Computed values

LMBJ predicts that YAlO3 (Pnma) (+1% biaxial strain in the (100) plane) (remark: doubtful) has a harmonic average of the effective mass of holes over crystal directions of 1.281 m_0. PBEsol gives Ge₂Bi₂S₅ (Cm) a harmonic average of the effective mass of holes over crystal directions of 0.356 m_0. TPSS gives LuRhH6 (R-3m) a harmonic average of the effective mass of holes over crystal directions of 0.215 m_0. r2SCAN gives y-yttrium disilicate (sheared by +6.75% between the [001] and [010] axes) (remark: doubtful) a harmonic average of the effective mass of holes over crystal directions of 4.771 m_0. r2SCAN predicts that BaCaCu4O6 (P21/m) (remark: doubtful: two programs disagree under PBEsol) has a harmonic average of the effective mass of holes over crystal directions of 1.226 m_0. r2SCAN gives Pb2Ag2Bi2Se3S3 (Pm) a harmonic average of the effective mass of holes over crystal directions of 0.395 m_0. r2SCAN predicts that wolframite-type InVO4 (P2/c) (+1.6% biaxial strain in the (001) plane) has a harmonic average of the effective mass of holes over crystal directions of 1.314 m_0, an E_strained − E_unstrained of 4.472 meV per atom and a ⟨σ_∥⟩ (tension positive) of 4.265 GPa. PBEsol predicts that C₄Si (R3m) (-2.4% strain applied along the [0001] axis) has a harmonic average of the effective mass of holes over crystal directions of 0.556 m_0, an E_strained − E_unstrained of 11.79 meV per atom and a tension-positive uniaxial stress of -21.04 GPa.